Computed values

At the RPBE level, silver at the coincidence-lattice interface of rhodium (111) with the (0001) face of β-phase Si3N4 (1.56 nm² of interface per solute atom, surface cell ratio 25:3, relative rotation 30°, residual Si3N4 strain 2% / 2%) (remark: the same calculation in r2SCAN missed its lab check; an idealized interface, with no sites tried inside the Si3N4; the fracture surfaces are metastable; includes a transfer of charge that parted faces wouldn't have) shows a Δ(2γ_int) per solute atom in the Rice-Wang model, solute on the Si3N4 fracture surface (negative = embrittling) of 0.52 eV. According to PBEsol ΔSCF on HSE06 geometries, an O atom (bonded to 1 H at 0.96 Å, 2 Zn at 2.07 to 2.16 Å and 1 In at 2.32 Å; bonded to the added H; 2.7 Å into the amorphous InGaZnO4 from the interface) at an O vacancy with added H (charge +3; 3.0 Å into the amorphous InGaZnO4 from the interface) in a stack of amorphous SiO2 on an amorphous InGaZnO4 substrate (remark: atoms' shifts narrowly missed their lab check; one small model of the interface; includes a wider rearrangement of the stack; an unsure alignment; atoms move off their sites; the passivant doesn't stay bonded at the defect) has a XPS binding-energy shift of O 1s from the same atom's defect-free value of 1.70 eV, a ΔE_B^initial(O 1s) vs. the same atom without the defect of 0.99 eV and a screening part of the defect-induced O 1s core-level shift (same atom, with vs. without the defect) of 0.71 eV. According to r2SCAN+rVV10, the etch step *GaF + HF(g) → *GaF-F + H (on 1 O), where F is shared with Ga (HF splitting its H-F bond; once the site has reacted with 1 HF) on uncovered (010) surface of beta-phase Ga2O3 (lateral cell size: 1.37 nm²) (remark: the molecule first splits at other atoms; the saddle covers only a later part of the step; the surface is metastable, as it has a lower form) has a zero-point correction to the activation barrier (from the start of the path) of -0.04 eV and a zero-point vibrational energy (ZPVE) contribution to the transition state energy relative to isolated reactants of 0.06 eV. According to RPBE ΔSCF on r2SCAN+rVV10 geometries, a surface Cu atom (bonded to 9 Cu, and to Nb of the adsorbate; level with the adsorbate-free surface's top heavy atom) beside intact adsorbed NbF5 on bare Cu(111) slab (coverage = 1.14/nm2) (remark: its lab check passed, but had no case like this) has a Cu 2p3/2 BE (vs. E_F, one-point calibration to experiment) of 932.71 eV and an E_B(Cu 2p3/2) − E_B(substrate Cu 2p3/2) of -0.10 eV. According to r2SCAN on HSE06 geometries, Al substituting for Ge neighboring Al substituting for Ge in quartz-type germanium(IV) oxide (charge -1, spin 1/2, about C1 symmetry, nucleus: Ge with 4 O at 1.70 to 1.75 Å, 3.66 Å from the atom with the most spin) (remark: the isotropic part lacks core polarization) has an isotropic ⁷³Ge hyperfine constant of 1.51 MHz and a uniaxial part (A∥ − A_iso)/2 of the Ge-73 hyperfine tensor of -0.09 MHz. At the CCSD(T)//ωB97X-D3(BJ) level, the gas-phase protolysis Pt(CH3)CpF2 + HF → PtCpF3 + CH4 (remark: the same calculation in ωB97M-V missed its lab check on activation energies; its basis overbinds saddles with such heavy atoms, so the barrier is probably too low) shows an enthalpy of the singlet transition state relative to the separated reactants at 298 K of 226.6 kJ mol⁻¹. According to HSE06, N substituting for O neighboring La substituting for Zr in m-zirconium(IV) oxide (charge -1, spin 1/2, on the O site with 4 Zr at a mean 2.21 Å, about C1 symmetry, nucleus: Zr with 6 O at 2.06 to 2.26 Å and 1 N at 2.28 Å, 2.28 Å from the atom with the most spin) (remark: this charge is never the stable one; the isotropic part is numerically unsure by about 3 MHz; the isotropic part lacks core polarization) has a smallest-magnitude principal value of the ⁹¹Zr hyperfine tensor of 9.29 MHz, an intermediate-magnitude principal value of the ⁹¹Zr hyperfine tensor of 9.92 MHz and a ⁹¹Zr hyperfine interaction tensor eigenvalue of greatest magnitude of 11.9 MHz. According to r2SCAN ΔSCF, an added Si atom (bonded to 4 O at 1.60 to 1.68 Å; 3.0 Å into the amorphous HfO2 from the electrode's outer plane) at Si on Hf's site (3.0 Å into the amorphous HfO2 from the electrode's outer plane) in a stack of amorphous HfO2 between TaN(001) electrodes with 4.8 more O per nm² (remark: atoms' shifts narrowly missed their lab check; one small model of the interface; the stack has a lower, rebuilt form; includes a wider rearrangement of the stack; the oxide's binding energies are probably too high) has a Fermi-level-referenced Si 2p binding energy (calibrated with one measured line) of 103.01 eV. At the harmonic transition-state theory on rev-vdW-DF2 level, the dissociation of adsorbed Ta(CH2)(CH3) to adsorbed Ta(CH3) and CH2 on N-terminated ε-TaN(10-11) (remark: this method missed its lab check on barriers) shows a log10 of the forward rate constant in s⁻¹ at 200 °C of 6.9, a log10 of the forward rate constant in s⁻¹ at 300 °C of 8.2, a log10 of the forward rate constant in s⁻¹ at 400 °C of 9.1 and a lg(k_rev/s⁻¹) at 300 °C, site-normalised, unit coverages of 8.8. According to G0W0@ωB97X-D3(BJ)//ωB97X-D3(BJ), gaseous Si(OEt)3 (name: triethoxosilicon) (remark: not checked against measurements) has an ionization energy of occupied level 13, counted from the highest, degenerate levels grouped of 16.3 eV, an ionization energy of occupied level 14, counted from the highest, degenerate levels grouped of 16.7 eV, an ionization energy of occupied level 15, counted from the highest, degenerate levels grouped of 16.8 eV, an ionization energy of occupied level 16, counted from the highest, degenerate levels grouped of 17.9 eV, an ionization energy of occupied level 17, counted from the highest, degenerate levels grouped of 20.5 eV and an ionization energy of occupied level 18, counted from the highest, degenerate levels grouped of 20.8 eV. According to transition-state theory on ωB97M-V//PBE0-D3(BJ) with Lindemann falloff, the gas-phase reaction CH3CH2NH2 → C2H4 + NH3 (remark: this method missed its lab check on main-group rates) has a log10 k (s⁻¹) at 300 °C in 100 Pa N2 of -12.4. At the HISS level, an O vacancy near the interface of orthorhombic HfO2(100) on amorphous SiO2 (4.4 Å into the amorphous SiO2 from interface 1, at a site bonded to 2 Si) (remark: one site in one model; shallow levels aren't counted) shows a stable charge state with the Fermi level at the VBM of orthorhombic HfO2 of 2 e and a preferred charge state with E_F at the bottom of the conduction band of orthorhombic HfO2 of 0.00 e.